- LiNi2CrO4 in Fmmm: r2SCAN+U formation energy -1.81 eV per atom
- Mo5B4C in P-4m2, #115: r²SCAN formation energy -0.41 eV per atom
- YIrP in P6_3/mmc, #194: GGA-PBE formation energy -1.18 eV per atom
- LaAsTe in Pnma, #62: r2SCAN+D4 formation energy -1.52 eV per atom
- Mg2AuGa in Fm-3m, #225: r²SCAN formation energy -0.36 eV per atom
- LiGeBr3 in R-3, #148: r2SCAN+rVV10 formation energy -1.00 eV per atom
- CsMoO2F3 in Imma, #74: HSE formation energy -2.55 eV per atom
- ScCo2Ge2 in I4/mmm: GGA-PBEsol formation energy -0.59 eV per atom
- Ba2N3 in P-1, #2: LDA formation energy -0.82 eV per atom
- antiperovskite Ba3SnO in Pm-3m, #221: r²SCAN formation energy -1.62 eV per atom
- Sr4GeS5 in P2_1/m, #11: r²SCAN formation energy -2.02 eV per atom
- Ca2YN2 in P-3m1, #164: optB86b-vdW formation energy -1.31 eV per atom
- Li2Mg2PN in R-3m, #166: r2SCAN+rVV10 formation energy -0.57 eV per atom
- beta-uranium disilicide: r²SCAN formation energy -0.42 eV per atom; vs expt.: USi2 (phase not stated): formation enthalpy = -31.1 kcal/mol, or -0.45 eV/atom (298 K)
- KTi2Sb2H in P4/mmm: r2SCAN+rVV10 formation energy -0.55 eV per atom
- Ba2OF2 in P-3m1, #164: r²SCAN formation energy -3.57 eV per atom